DFT results

According to rev-vdW-DF2, gallium tantalum selenide (GaTaSe4) [P2/m] has an E_form of -0.56 eV/atom.